First-principles data

oxygen vacancy in amorphous In–Zn–O (In:Zn = 2:1), averaged over sites
functional: DD-PBE0 + transition-state theory with r2SCAN prefactors
remark: a learned potential made the glass; not checked against measurements; only 7 of 32 sites gave a value; in r2SCAN it would probably ionise first at most sites; a larger cell would probably lower r2SCAN's barrier at most sites
log10 of the lowest-barrier hop's rate per second (charge 0, the vacancy moves, at 250 °C): -0.1

amorphous gallium zinc oxide (Ga:Zn = 1:2 in atomic ratio) with interstitial fluorine, averaged over sites
functional: HSE06 + transition-state theory with r2SCAN prefactors
remark: a learned potential made the glass; not checked against measurements; a lower hop is often missed; one hop doesn't show how mobile it is
log10 of the lowest-barrier hop's rate per second (charge -1, F moves to another place, at 100 °C): 1.5
log10 of the lowest-barrier hop's rate per second (charge -1, F moves to another place, at 250 °C): 4.8
log10 of the lowest-barrier hop's rate per second (charge -1, F moves to another place, at 400 °C): 6.6

N2 molecule at an interstitial site in amorphous InGaZnO with an In:Ga:Zn ratio of 2:1:2, mean over sites next to voids
functional: DD-PBE0 + transition-state theory with r2SCAN prefactors
remark: a learned potential made the glass; not checked against measurements; a lower hop is often missed; one hop doesn't show how mobile it is
log10 of the lowest-barrier hop's rate per second (charge 0, N2 moves to another place, at 100 °C): -4.0
log10 of the lowest-barrier hop's rate per second (charge 0, N2 moves to another place, at 250 °C): 0.6
log10 of the lowest-barrier hop's rate per second (charge 0, N2 moves to another place, at 400 °C): 3.1

chlorine incorporated in place of oxygen in the amorphous In2O3 network, averaged over sites
functional: HSE06 (relaxed in HSE06) + transition-state theory with r2SCAN prefactors
remark: a learned potential made the glass; not checked against measurements; a lower hop is often missed; one hop doesn't show how mobile it is
log10 of the lowest-barrier hop's rate per second (charge +1, Cl moves to another place, at 100 °C): -1.2
log10 of the lowest-barrier hop's rate per second (charge +1, Cl moves to another place, at 250 °C): 3.0
log10 of the lowest-barrier hop's rate per second (charge +1, Cl moves to another place, at 400 °C): 5.3

interstitial O in amorphous In-Ga oxide (In:Ga = 1:2), mean over sites
functional: HSE06 (relaxed in HSE06) + transition-state theory with r2SCAN prefactors
remark: a learned potential made the glass; not checked against measurements; it may sooner change its charge at some sites; a lower hop is often missed
log10 of the lowest-barrier hop's rate per second (charge -2, the spare oxide ion moves on, at 100 °C): -1.0
log10 of the lowest-barrier hop's rate per second (charge -2, the spare oxide ion moves on, at 250 °C): 3.1
log10 of the lowest-barrier hop's rate per second (charge -2, the spare oxide ion moves on, at 400 °C): 5.4

an O vacancy holding one H in amorphous Ga-Sn oxide (Ga:Sn = 1:1), mean over sites
functional: HSE06 + transition-state theory with r2SCAN prefactors
remark: a learned potential made the glass; not checked against measurements
log10 of the lowest-barrier hop's rate per second (charge +1, from H on metal to a hydroxyl, at 100 °C): -1.1
log10 of the lowest-barrier hop's rate per second (charge +1, from H on metal to a hydroxyl, at 250 °C): 2.8
log10 of the lowest-barrier hop's rate per second (charge +1, from H on metal to a hydroxyl, at 400 °C): 5.1

H_i in low-density a-InGaZnO4 (ρ = 5.53 g/cm³), averaged over sites
functional: HISS + transition-state theory with r2SCAN prefactors
remark: a learned potential made the glass; not checked against measurements; in r2SCAN it would probably ionise first at some sites
log10 of the lowest-barrier hop's rate per second (charge -1, H moves among the metals, at 100 °C): 0.5
log10 of the lowest-barrier hop's rate per second (charge -1, H moves among the metals, at 250 °C): 4.1
log10 of the lowest-barrier hop's rate per second (charge -1, H moves among the metals, at 400 °C): 6.0

interstitial O in amorphous In-Ga-Zn oxide (In:Ga:Zn = 3:1:1), mean over sites
functional: HSE06 (relaxed in HSE06) + transition-state theory with r2SCAN prefactors
remark: a learned potential made the glass; not checked against measurements; it may sooner change its charge at most sites; a lower hop is often missed
log10 of the lowest-barrier hop's rate per second (charge 0, the O-O bond passes to another pair of O, at 100 °C): -5.4
log10 of the lowest-barrier hop's rate per second (charge 0, the O-O bond passes to another pair of O, at 250 °C): 0.0
log10 of the lowest-barrier hop's rate per second (charge 0, the O-O bond passes to another pair of O, at 400 °C): 3.0